## SnSi4C (space group Cm)
GGA-PBE results
remark: doubtful
N(E) within ~0.4 eV of E_F: 0.123 states/eV per atom